With r2SCAN meta-GGA, we obtain for LaNiPdSi2 (space group I-4m2) a partial DOS of La 5d states at E_F per eV and La atom of 0.70, a partial DOS of La 4f states at E_F per eV and La atom of 0.070, a partial DOS of Ni 3d states at E_F per eV and Ni atom of 0.90, a partial DOS of Pd 4d states at E_F per eV and Pd atom of 0.34 and a partial DOS of Si 3p states at E_F per eV and Si atom of 0.38.

With r2SCAN meta-GGA, we obtain for Rh5In4Ga (space group P4/mmm) a partial DOS of Rh 4d states at E_F per eV and Rh atom of 0.38, a partial DOS of In 5s states at E_F per eV and In atom of 0.020, a partial DOS of In 5p states at E_F per eV and In atom of 0.15, a partial DOS of Ga 4s states at E_F per eV and Ga atom of 0.024 and a partial DOS of Ga 4p states at E_F per eV and Ga atom of 0.13.

Calculations on Na3Mn2PuS6 (space group C2/m) with r2SCAN meta-GGA yield a partial DOS of Mn 3d states at E_F per eV and Mn atom of 0.36, a partial DOS of Pu 6d states at E_F per eV and Pu atom of 0.042, a partial DOS of Pu 5f states at E_F per eV and Pu atom of 0.33 and a partial DOS of S 3p states at E_F per eV and S atom of 0.28.

Calculations on Ca2NiC2 (space group C2/c) with r2SCAN meta-GGA yield a partial DOS of Ca 3d states at E_F per eV and Ca atom of 0.56, a partial DOS of Ni 3d states at E_F per eV and Ni atom of 0.27 and a partial DOS of C 2p states at E_F per eV and C atom of 0.22.

With r2SCAN meta-GGA, we obtain for Cu6ZnO8 (space group Fm-3m) a partial DOS of Cu 3d states at E_F per eV and Cu atom of 0.21, a partial DOS of Zn 3d states at E_F per eV and Zn atom of 0.021 and a partial DOS of O 2p states at E_F per eV and O atom of 0.19.

With r2SCAN meta-GGA, we obtain for La2Pt4Sb3As (space group P-4m2) a partial DOS of La 5d states at E_F per eV and La atom of 0.36, a partial DOS of La 4f states at E_F per eV and La atom of 0.085, a partial DOS of Pt 5d states at E_F per eV and Pt atom of 0.21, a partial DOS of Sb 5s states at E_F per eV and Sb atom of 0.025, a partial DOS of Sb 5p states at E_F per eV and Sb atom of 0.23 and a partial DOS of As 4s states at E_F per eV and As atom of 0.026.

Calculations on Sm2PdGa12 (space group P4/nbm) with r2SCAN meta-GGA yield a partial DOS of Sm 5d states at E_F per eV and Sm atom of 0.36, a partial DOS of Pd 4d states at E_F per eV and Pd atom of 0.11, a partial DOS of Ga 4s states at E_F per eV and Ga atom of 0.055 and a partial DOS of Ga 4p states at E_F per eV and Ga atom of 0.16.

With r2SCAN meta-GGA, we obtain for Ca2Au3Ga4Ge (space group P-4m2) a partial DOS of Ca 3d states at E_F per eV and Ca atom of 0.33, a partial DOS of Au 5d states at E_F per eV and Au atom of 0.093, a partial DOS of Ga 4s states at E_F per eV and Ga atom of 0.057, a partial DOS of Ga 4p states at E_F per eV and Ga atom of 0.42, a partial DOS of Ge 4s states at E_F per eV and Ge atom of 0.073 and a partial DOS of Ge 4p states at E_F per eV and Ge atom of 0.25.

Calculations on La3ThN4 (space group Cmmm) with r2SCAN meta-GGA yield a partial DOS of La 5d states at E_F per eV and La atom of 0.33, a partial DOS of La 4f states at E_F per eV and La atom of 0.040, a partial DOS of Th 6d states at E_F per eV and Th atom of 0.23, a partial DOS of Th 5f states at E_F per eV and Th atom of 0.088 and a partial DOS of N 2p states at E_F per eV and N atom of 0.042.

With r2SCAN+rVV10, we obtain for CsRbAgCl4 (space group Cmcm) a partial DOS of Ag 4d states at E_F per eV and Ag atom of 0.85 and a partial DOS of Cl 3p states at E_F per eV and Cl atom of 0.43.

Calculations on Ca3IrAl3Si2 (space group P-62m) with r2SCAN meta-GGA yield a partial DOS of Ca 3d states at E_F per eV and Ca atom of 0.54, a partial DOS of Ir 5d states at E_F per eV and Ir atom of 0.57, a partial DOS of Al 3p states at E_F per eV and Al atom of 0.72 and a partial DOS of Si 3p states at E_F per eV and Si atom of 0.56.

Calculations on YZr3Ir2 (space group Pmc21) with r2SCAN meta-GGA yield a partial DOS of Y 4d states at E_F per eV and Y atom of 0.73, a partial DOS of Zr 4d states at E_F per eV and Zr atom of 0.93 and a partial DOS of Ir 5d states at E_F per eV and Ir atom of 0.24.

Calculations on CaRh2PdGa4 (space group R-3m) with r2SCAN meta-GGA yield a partial DOS of Ca 3d states at E_F per eV and Ca atom of 0.35, a partial DOS of Rh 4d states at E_F per eV and Rh atom of 0.59, a partial DOS of Pd 4d states at E_F per eV and Pd atom of 0.26, a partial DOS of Ga 4s states at E_F per eV and Ga atom of 0.052 and a partial DOS of Ga 4p states at E_F per eV and Ga atom of 0.34.

With r2SCAN meta-GGA, we obtain for Mg2Ru5P3 (space group Cmc21) a partial DOS of Ru 4d states at E_F per eV and Ru atom of 0.58 and a partial DOS of P 3p states at E_F per eV and P atom of 0.11.

With r2SCAN meta-GGA, we obtain for Hf3Co8Au (space group P3m1) a partial DOS of Hf 5d states at E_F per eV and Hf atom of 0.63, a partial DOS of Co 3d states at E_F per eV and Co atom of 1.11 and a partial DOS of Au 5d states at E_F per eV and Au atom of 0.11.

Calculations on KAg3VSe4 (space group P-43m) with r2SCAN+rVV10 yield a partial DOS of Ag 4d states at E_F per eV and Ag atom of 0.031, a partial DOS of V 3d states at E_F per eV and V atom of 1.06 and a partial DOS of Se 4p states at E_F per eV and Se atom of 0.11.

With r2SCAN meta-GGA, we obtain for Tl2Cr3Se6 (space group C2/m) a partial DOS of Tl 6s states at E_F per eV and Tl atom of 0.090, a partial DOS of Tl 6p states at E_F per eV and Tl atom of 0.019, a partial DOS of Cr 3d states at E_F per eV and Cr atom of 0.16 and a partial DOS of Se 4p states at E_F per eV and Se atom of 0.39.

With r2SCAN meta-GGA, we obtain for YNi2Si2 (space group I4/mmm) a partial DOS of Y 4d states at E_F per eV and Y atom of 0.65, a partial DOS of Ni 3d states at E_F per eV and Ni atom of 0.70 and a partial DOS of Si 3p states at E_F per eV and Si atom of 0.32.

Calculations on Cr5RuRh6 (space group Immm) with r2SCAN meta-GGA yield a partial DOS of Cr 3d states at E_F per eV and Cr atom of 0.85, a partial DOS of Ru 4d states at E_F per eV and Ru atom of 0.73 and a partial DOS of Rh 4d states at E_F per eV and Rh atom of 0.67.

Calculations on K4Y3ThS8 (space group R-3m) with r2SCAN+rVV10 yield a partial DOS of Y 4d states at E_F per eV and Y atom of 0.75, a partial DOS of Th 6d states at E_F per eV and Th atom of 1.13, a partial DOS of Th 5f states at E_F per eV and Th atom of 0.19 and a partial DOS of S 3p states at E_F per eV and S atom of 0.057.

With r2SCAN meta-GGA, we obtain for LiNd4Ge4 (space group Pnma) a partial DOS of Nd 5d states at E_F per eV and Nd atom of 0.72, a partial DOS of Ge 4s states at E_F per eV and Ge atom of 0.006 and a partial DOS of Ge 4p states at E_F per eV and Ge atom of 0.14.

Calculations on Ba3SnO (space group Imma) with r2SCAN+rVV10 yield a partial DOS of Ba 5d states at E_F per eV and Ba atom of 0.028, a partial DOS of Sn 5s states at E_F per eV and Sn atom of 0.00, a partial DOS of Sn 5p states at E_F per eV and Sn atom of 0.017 and a partial DOS of O 2p states at E_F per eV and O atom of 0.00.

Calculations on Y4InGa (space group P21/m) with r2SCAN meta-GGA yield a partial DOS of Y 4d states at E_F per eV and Y atom of 0.48, a partial DOS of In 5s states at E_F per eV and In atom of 0.006, a partial DOS of In 5p states at E_F per eV and In atom of 0.16, a partial DOS of Ga 4s states at E_F per eV and Ga atom of 0.012 and a partial DOS of Ga 4p states at E_F per eV and Ga atom of 0.16.

With r2SCAN meta-GGA, we obtain for Pt2Sb (space group Cmc21) a partial DOS of Pt 5d states at E_F per eV and Pt atom of 0.36, a partial DOS of Sb 5s states at E_F per eV and Sb atom of 0.094 and a partial DOS of Sb 5p states at E_F per eV and Sb atom of 0.31.